Computed values

tetragonal TaCoRh<sub>2</sub> (P4/mmm, tetragonal); BEEF-vdW; V/N: 14.1 Å^3/atom
monoclinic CdZn<sub>3</sub>Se<sub>3</sub>Te (Cm, monoclinic), -1.5% strain applied along the [001] axis; Stillinger-Weber (force field); V/N: 25.2 Å^3/atom
trigonal InBNP (P3m1, trigonal); PET-OMAD-S (machine-learned potential); V/N: 13.7 Å^3/atom
orthorhombic KCd<sub>2</sub>InTe<sub>2</sub>Se<sub>2</sub> (Fmm2, orthorhombic); MACE-MPA-0 (machine-learned potential); V/N: 35.5 Å^3/atom
3R-molybdenum diselenide, -1.2% equibiaxial strain in (0001); LDA; V/N: 19.0 Å^3/atom
tetragonal LiNaAg<sub>2</sub>I<sub>4</sub> (I-42m, tetragonal); PBEsol; V/N: 35.2 Å^3/atom
orthorhombic W<sub>3</sub>MoC<sub>4</sub> (Cmm2, orthorhombic); rVV10; V/N: 10.7 Å^3/atom
tetragonal SnGeTe<sub>2</sub> (P4/mmm, tetragonal); LDA; V/N: 27.9 Å^3/atom
tetragonal FeCo<sub>2</sub>AlC (P4/mmm, tetragonal); r2SCAN; V/N: 10.5 Å^3/atom
tetragonal Ba<sub>2</sub>AgAu<sub>4</sub>Sb<sub>3</sub> (P-4m2, tetragonal); rev-vdW-DF2; V/N: 26.7 Å^3/atom
orthorhombic In<sub>2</sub>Al<sub>2</sub>As<sub>3</sub>P (Pmm2, orthorhombic); PBEsol; V/N: 24.6 Å^3/atom
tetragonal Al<sub>3</sub>NAs<sub>2</sub> (I-4m2, tetragonal), -0.75% strain applied along the [110] axis; PET-OMat-S (machine-learned potential); V/N: 18.1 Å^3/atom